DFT results

compound  symmetry  theory  mean atomic volume [Å3/atom]
ordered In0.125Ga0.625Sc0.25N  P-42m, tetragonal  MACE-MPA-0 (machine-learned potential)  12.9